cubic MnRh in Pm3̄m, neutral Mn vacancy (V_Mn), 32-atom simulation cell, Mn-rich chemical potentials by r²SCAN (remark: doubtful: it includes the strain energy of another functional's geometry) → formation energy 2.66 eV
monoclinic RbH₄VO₂F₄ in C2/c, neutral F vacancy (Vac_F) (site 2 of 2), 24-atom supercell, referenced to the pure elements by r²SCAN → formation energy 5.39 eV
(100) tetragonal Zr₄Mn surface in I4/m, 11.7 Å thick film by r²SCAN → surface energy 2.00 J m⁻²
hexagonal WAl₅ in P6₃22 by r²SCAN → unit-cell parameter a 4.870 angstrom, cell length c 8.828 angstrom
orthorhombic GaAl₃Sb₄ in Pmm2, As-for-Sb substitution (As_Sb) (next to 3 Al and 1 Ga), on 1 of 16 sublattice sites by r2SCAN+D3(BJ)-ATM → ΔE_sub -0.49 eV
ScAuAgGa, (110) film, about 9 Å thick, with Li for the outermost Ag by r²SCAN → theoretical band-gap energy 0.00 eV
HgGa4As4S in R3m, (11-20) surface, 4.0 Å film by r²SCAN (remark: doubtful: the cells may differ in a second way, such as a distortion that only some of them made, so their differences needn't come from the stated change) → surface energy 0.45 J m⁻²
tetragonal MgLi₂SiSe₄ in I4̄2m by TASK → harmonic mean of the directional hole effective masses 1.334 m_0
Ca2PtAu in P21/m, (010) surface, 4.4 Å film by r²SCAN → electronic density of states near the Fermi level (within about 0.2 eV) 0.485 states/eV per atom
(0001) rhombohedral Nb₄Rh surface in R3̄m, 13.8 Å thick film by r²SCAN → WF 3.82 eV
cubic tellurium (Te) in Pm3̄m, (311) face, 9.5 Å thick film by r²SCAN (remark: doubtful) → electronic density of states near the Fermi level (within about 0.2 eV) 0.400 states/eV per atom
tetragonal Sc₂TiSnN in P4/mmm, La-for-Sc substitution (La_Sc), on 1 of 12 sublattice sites by N12 → electronic density of states near the Fermi level (within about 0.4 eV) 0.874 states/eV per atom